When Au1 Fe1 Zr2 in Pmc2₁ is calculated with PET-OMat-S (machine-learned potential), the bulk modulus B is 122 GPa.
When Ag1 Cu4 Sc1 in F4̄3m is calculated with DFT (PBEsol), the bulk modulus B is 137 GPa.
When BaPtNiAl5 in Imm2 is calculated with PET-OMat-S (machine-learned potential), the bulk modulus B is 68 GPa.
When Mg2 Mn1 N3 in P1̄ is calculated with PET-OMat-S (machine-learned potential), the bulk modulus B is 80 GPa.
When ZrTiPd2Si2 in P-4m2 is calculated with SevenNet-l3i5 (machine-learned potential), the bulk modulus B is 137 GPa.
When UNi2Sn in Fm-3m is calculated with DFT (r2SCAN), the bulk modulus B is 157 GPa.
When Ga7 Nb10 in P3̄1m is calculated with DFT (PBEsol), the bulk modulus B is 174 GPa.
We ran DFT (r2SCAN) on Nb8 Pd1 in Fmmm and found that its bulk modulus B is 182 GPa.